[r2SCAN on r2SCAN+rVV10 geometries] clean, distorted cubic TaN(100) surface, C atom (bonded to H, 2 C and Ru; one of 6 alike) of intact adsorbed Ru(EtCp)2, surface coverage 0.65 nm⁻² (remark: the thin slab distorts; the surface is metastable, as it has a lower form; a lower magnetic state wasn't used; partly dissociated, with a bond stretched by over 18%; a bond of the surface opens; a charge-transfer final state, so the main line may lie higher): Bader charge of C (with the core hole, counting its charge) = -1.26 e, adsorbate's gain of Bader electrons with the core hole (which overstates the charge transfer) = 0.72
[r2SCAN on r2SCAN+rVV10 geometries] clean W(110), C atom (in C4H10AlO; bonded to 3 H and C; one of 2 alike) of the adsorbed product of the step AlMe2(OiPr) → AlMe(OiPr)* + Me*, surface coverage 0.88 nm⁻² (remark: the product may have lower forms): Bader charge of C (ground state) = 0.03 e, Bader charge of C (with the core hole, counting its charge) = -1.10 e, adsorbate's gain of Bader electrons with the core hole (which overstates the charge transfer) = 0.50
[r2SCAN on r2SCAN+rVV10 geometries] clean Mo(110), C atom (bonded to H, C and 2 Co, and to 3 Mo of the surface) of intact adsorbed dicobalt hexacarbonyl tert-butylacetylene, surface coverage 0.65 nm⁻² (remark: partly dissociated, with a bond stretched by over 18%): Bader charge of C (ground state) = -0.79 e, Bader charge of C (with the core hole, counting its charge) = -1.32 e, adsorbate's gain of Bader electrons with the core hole (which overstates the charge transfer) = 0.96
[r2SCAN meta-GGA] 4H-carborundum in P6₃mc, C–S defect pair (C_Si–S_C), 4H phase, q = 0, C and Si lattice sites with 4 C–Si distances of 1.88–1.90 Å and 4 Si–C distances of 1.88–1.89 Å, respectively: Bader charge of C (one atom 1.3 Å from the defect's centre) = -0.33 e, Bader charge of C (mean over 3 atoms 2.0 Å from the defect's centre) = -2.05 e, Bader charge of Si (mean over 3 atoms 2.9 Å from the defect's centre) = 2.73 e, Bader charge of C (mean over 2 atoms 3.4 Å from the defect's centre) = -2.73 e, Bader charge of Si (mean over 3 atoms 3.4 Å from the defect's centre) = 2.74 e, Bader charge of C (mean over 3 atoms 4.1 Å from the defect's centre) = -2.76 e
[r2SCAN on r2SCAN+rVV10 geometries] fluorinated monoclinic HfO2(-111), with 18.3 F per nm², C atom (bonded to H, 2 C and Mg; C-C 1.42 Å, C-Mg 2.31 Å; one of 5 alike) of intact adsorbed MgCp2, coverage 0.76 per nm² (remark: the surface is metastable, as it has a lower form; partly dissociated, with a bond stretched by over 18%; a bond of the surface opens): Bader charge of C (ground state) = -0.25 e, Bader charge of C (with the core hole, counting its charge) = -1.30 e, adsorbate's gain of Bader electrons with the core hole (which overstates the charge transfer) = 0.09, range of the initial-state C 1s shifts over the like atoms (highest less lowest) = 0.14 eV
[r2SCAN on r2SCAN+rVV10 geometries] clean Rh(111), C atom (in C2H5N; bonded to 3 H and N) of the adsorbed product of the step NMe2* → MeN=CH2* + H* (earlier: NMe2 is adsorbed alone), surface coverage 1.01 nm⁻² (remark: the product may have lower forms): Bader charge of C (ground state) = 0.43 e, Bader charge of C (with the core hole, counting its charge) = -0.74 e, adsorbate's gain of Bader electrons with the core hole (which overstates the charge transfer) = 0.60
[r2SCAN on r2SCAN+rVV10 geometries] clean Cu(111), C atom (bonded to 3 H and C) of intact adsorbed AlH3(NEtMe2), surface coverage 1.14 nm⁻² (remark: at best metastable, as a reacted form is lower; the hole is probably overscreened in this small cell; a charge-transfer final state, so the main line may lie higher): Bader charge of C (with the core hole, counting its charge) = -1.14 e, adsorbate's gain of Bader electrons with the core hole (which overstates the charge transfer) = 0.55
[r2SCAN on r2SCAN+rVV10 geometries] clean AlN(10-10), C atom (in C4H10Al; bonded to 2 H, C and Al, and to Al of the surface) of reacted AlEt3 (split into C4H10Al (on Al and N) and C2H5 (on Al)), surface coverage 1.08 nm⁻² (remark: other products may be lower): Bader charge of C (ground state) = -0.88 e, Bader charge of C (with the core hole, counting its charge) = -1.45 e, adsorbate's gain of Bader electrons with the core hole (which overstates the charge transfer) = 0.18
[r2SCAN on r2SCAN+rVV10 geometries] hydroxylated (0001) surface of hexagonal La₂O₃ with 10.0 OH groups per nm², C atom (in C4H10AlO; bonded to 3 H and Al) of the adsorbed product of the step O-H* + AlMe2(OiPr) → O-AlMe(OiPr)* + CH4, surface coverage 0.83 nm⁻² (remark: one of several forms of this termination; the surface is metastable, as it has a lower form; the product may have lower forms; a little less sure, as it converged slowly): Bader charge of C (with the core hole, counting its charge) = -1.34 e, adsorbate's gain of Bader electrons with the core hole (which overstates the charge transfer) = 0.12
[r2SCAN on r2SCAN+rVV10 geometries] hydroxylated monoclinic ZrO₂(-111) surface (4.5 bridging OH/nm²), C atom (bonded to H, C and 2 Co) of intact adsorbed dicobalt hexacarbonyl tert-butylacetylene, surface coverage 0.75 nm⁻² (remark: at best metastable, as a reacted form is lower; less sure, as electrons probably drifted into a level that the hole pulls down): Bader charge of C (with the core hole, counting its charge) = -1.25 e, adsorbate's gain of Bader electrons with the core hole (which overstates the charge transfer) = 0.10
[r2SCAN on r2SCAN+rVV10 geometries] clean TiN(100), C atom (in C6H5CoO; bonded to O and Co, and to Ti of the surface) of the adsorbed product of the step CoCp(CO)2 → Co(C5H5)(CO)* + CO*, surface coverage 0.86 nm⁻² (remark: the product may have lower forms): Bader charge of C (ground state) = 0.61 e, Bader charge of C (with the core hole, counting its charge) = -0.08 e, adsorbate's gain of Bader electrons with the core hole (which overstates the charge transfer) = 0.83
[r2SCAN on r2SCAN+rVV10 geometries] α-cristobalite SiO2(101) with 4.9 single silanols per nm², C atom (in C5H5FeO3; bonded to H, 2 C and Fe; one of 3 alike) of the adsorbed product of the step O-Fe(C5H5)* + O3 → O-Fe(C5H5O3)* (earlier: FeCp2 binds at O-H and loses Cp as CpH), coverage 0.61 per nm² (remark: the product may have lower forms; less sure, as electrons probably drifted into a level that the hole pulls down): Bader charge of C (with the core hole, counting its charge) = -1.18 e, adsorbate's gain of Bader electrons with the core hole (which overstates the charge transfer) = 0.17
[r2SCAN on r2SCAN+rVV10 geometries] bare Si(100), with buckled dimers (p(2×2)), C atom (bonded to H and 2 C) of intact adsorbed Pt(MeCp)Me3, coverage 0.85 per nm² (remark: partly dissociated, with a bond stretched by over 18%; at best metastable, as a reacted form is lower): Bader charge of C (ground state) = -0.13 e, Bader charge of C (with the core hole, counting its charge) = -1.22 e, adsorbate's gain of Bader electrons with the core hole (which overstates the charge transfer) = 0.24
[r2SCAN on r2SCAN+rVV10 geometries] bixbyite In₂O₃ exposing an adsorbate-free (111) plane, C atom (bonded to 3 H and N; 1.5 Å above the adsorbate-free surface's top heavy atom; one of 2 alike) of intact adsorbed Hf(NEtMe)4, surface coverage 0.56 nm⁻²: Bader charge of C (ground state) = 0.36 e, Bader charge of C (with the core hole, counting its charge) = -0.81 e, adsorbate's gain of Bader electrons with the core hole (which overstates the charge transfer) = 0.15, range of the initial-state C 1s shifts over the like atoms (highest less lowest) = 0.15 eV
[r2SCAN on r2SCAN+rVV10 geometries] hydroxylated β-Ga₂O₃(010) surface with 5.8 terminal and 5.8 bridging OH groups per nm², C atom (in C8H26HfN4; bonded to 3 H and N; one of 8 alike) of reacted Hf(NMe2)4 (turned into C8H26HfN4 (with H2 from the slab, on O)), surface coverage 0.73 nm⁻² (remark: other products may be lower): Bader charge of C (ground state) = 0.43 e, Bader charge of C (with the core hole, counting its charge) = -0.74 e, adsorbate's gain of Bader electrons with the core hole (which overstates the charge transfer) = 0.10, range of the initial-state C 1s shifts over the like atoms (highest less lowest) = 0.64 eV
[r2SCAN on r2SCAN+rVV10 geometries] amorphous Si₂N₂O with surface densities of 1.7 NH₂, 3.4 OH and 3.4 NH per nm², C atom (bonded to 2 H and 2 C; one of 2 alike) of intact adsorbed butanal, surface coverage 0.85 nm⁻² (remark: one small patch, and a learned potential made the glass; the surface is metastable, as it has a lower form): Bader charge of C (ground state) = 0.08 e, Bader charge of C (with the core hole, counting its charge) = -1.06 e, adsorbate's gain of Bader electrons with the core hole (which overstates the charge transfer) = 0.14, range of the initial-state C 1s shifts over the like atoms (highest less lowest) = 0.05 eV